{"formula": "black phosphorus (P)", "case": "substitutional C (C_{P})", "xc": "r2SCAN+rVV10 with HSE06 band edges", "acceptor ionization energy (0/1−) [eV]": 0.02, "(0/1−) defect level below the bottom of the conduction band [eV]": 0.38}
{"formula": "c-zirconium(IV) nitride", "sg": "I-43d, No. 220", "case": "Zr vacancy (V_{Zr}), in equilibrium with the phases into which the crystal would decompose", "xc": "r2SCAN with HSE06 band edges", "remark": "further charges may be stable", "E_form (E_F at midgap) [eV]": 3.44}
{"formula": "Zn₂Sr₆N", "sg": "P2₁/c, No. 14", "case": "(0 1 0) face, terminated by Sr over Sr and Zn", "xc": "r2SCAN meta-GGA", "azimuthally averaged tensile surface stress [N/m]": 0.5}
{"formula": "4H-silicon carbide", "case": "F–Be defect pair (F_{C}–Be_{Si})", "xc": "r2SCAN meta-GGA", "(1+/1−) defect level above the top of the valence band [eV]": 1.57}